hybrid DFT (HSE06) gives rhombohedral Zn₃Cd₂Se₅ (112̄0) (R3m, #160) (8.2 Å thick film) a surface energy σ of 0.29 J m⁻².
HSE12s gives monoclinic Fe₉Ge (C2/m, #12) a computed bandgap energy of 0.00 eV.
DFT-PBEsol predicts that a neutral silicon-on-bromine antisite defect in a sheet of Ac₂SiBr₂ (35-atom supercell) has a highest spin magnetic moment among all atomic sites of 0.029 μ_B.
DFT-PBEsol gives hexagonal InZr₄C₂S (P6̄m2, #187) a bulk modulus of 147 GPa.
DFT-PBEsol predicts that Y5ScAl4 (P4/mmm) has a volume per atom of 23.7 A^3/atom.
HISS+SOC predicts that Na2TlAs (P21/m) has a computed bandgap energy of 0.66 eV.
HISS gives trigonal Ag₃LaSb₂ (101̄0) (P3̄m1, #164) (4.0 Å thick film) a computed bandgap energy of 0.00 eV.
vdW-DF-cx predicts that monoclinic Ir₃Y (100) (C2/m, #12) (8.6 Å thick film) (remark: doubtful: it includes the strain energy of another functional's geometry) has a surface energy σ of 2.70 J m⁻².
DFT (r2SCAN) gives Ru2Ni6Si3Ge (Pm) a volume per atom of 11.7 A^3/atom.
MACE-MPA-0 (machine-learned potential) gives LaAuO (R-3m) a bulk modulus of 82 GPa.
hybrid DFT (HSE06) predicts that orthorhombic Mn₆MoTi₅ (Immm, #71) has a computed bandgap energy of 0.00 eV.
vdW-DF-cx predicts that a neutral Au vacancy (4-fold site) in Ba2Au3Ga4Ge (P-4m2) (30-atom cell) has a N(E) within ~0.4 eV of EF of 0.464 states/eV per atom.
HISS predicts that tetragonal GaIr₂LaGe (100) (P4/nmm, #129) (10.5 Å thick film) has a work function of 3.76 eV.
DFT-PBEsol gives rhombohedral TaZr₃C₂N₂ (R3̄m, #166) a bulk modulus of 278 GPa.
DFT-PBEsol gives tetragonal Pt₈Co (110) (I4/mmm, #139) (5.8 Å thick film) a surface energy σ of 2.16 J m⁻².
MS-PBEl gives CaRuO3 (Pnma) (remark: doubtful: it includes the strain energy of another functional's geometry) an E_f of -1.72 eV/atom.
DFT (LDA) predicts that lead on the sodium site in rhombohedral Au₃Na₂KAs₂ (R3̄m, #166) (1 of 8 replaced) has a computed energy gap between occupied and unoccupied states of 0.000 eV.
PET-OMat-S (machine-learned potential) gives monoclinic W₄CrSc (Cm, #8) a volume per atom of 16.0 A^3/atom.
r²SCAN+SOC gives Sr2AuCu (P21/m) a N(E) within ~0.4 eV of EF of 0.520 states/eV per atom.
vdW-DF3-opt2 gives a sheet of B2S2O9 a CBM depth below vacuum of 2.78 eV.
optB86b-vdW predicts that Re substituting for Al in Heusler TiCo2Al (Fm-3m) (1 in 8) has a N(E) within ~0.4 eV of EF of 0.637 states/eV per atom, a spin polarization near EF of 33.12 %, a net spin magnetic moment per cell of 12.02 μ_B and a highest spin magnetic moment among all atomic sites of 0.943 μ_B.
HISS gives the (11-20) surface of Hg4ZnSe2Te3 (R3m) (8.9 Å film) (remark: doubtful: it includes the strain energy of another functional's geometry) a surface energy σ of 0.12 J m⁻².
DFT (r2SCAN) predicts that Cu2HgSiS2Te2 (C2) has a computed max. energy gap near EF of 0.384 eV and a computed energy gap between occupied and unoccupied states of 0.384 eV.
hybrid DFT (HSE06) gives tetragonal SnLaMg (100) (P4/nmm, #129) (9.2 Å thick film) a N(E) within ~0.2 eV of EF of 0.574 states/eV per atom.